## CrLu2O12Th3 (#8)
r2SCAN results
lattice contribution to the thermal conductivity at 300 K, maximized over direction (Boltzmann equation, r2SCAN functional): 2.62 W/mK

## B2O6PRb (#122), temperature: 300
r2SCAN results
lattice contribution to the thermal conductivity at 300 K, maximized over direction (Boltzmann equation, r2SCAN functional): 2.29 W/mK
isotopically pure average lattice thermal conductivity at 300 K (r2SCAN, BTE): 2.26 W/mK
four-phonon contribution to the total scattering rate of heat-carrying phonons at 300 K (BTE, r2SCAN): 23.0 %
MFP below which phonons contribute 50% of κ_lat at 300 K (r²SCAN, BTE): 25.1 nm
phononic thermal conductivity κ_ph parallel to the crystallographic a axis at 300 K from the BTE at the r2SCAN level: 2.29 W/mK
phonon thermal conductivity along b at 300 K from r²SCAN Boltzmann transport calculations: 2.29 W/mK